When the (100) surface of PbSnI4 (C2/m) is calculated with r2SCAN+rVV10, the ionization potential (semilocal DFT) is 5.99 eV and the EA (semi-local DFT) is 3.77 eV.

We ran r²SCAN on trigonal La5I (P-3m1) and found that its crystal density is 5.98 g/cm³ and its atomisation energy per atom is 3.87 eV per atom.

When hexagonal Ni2SbTe (P-6m2) is calculated with r²SCAN, the E_f is -0.2 eV per atom.

We ran r2SCAN+rVV10 on rhombohedral LiBiCr2O8 (R3) and found that its net magnetization is 0.0 μB/atom.